DFT results

| Crystal | Symmetry | Theory | E_f [eV atom⁻¹] |
|---|---|---|---|
| Pb2Zr3O8 | C2/m | MACE-MPA-0 (machine-learned potential) | -2.8 |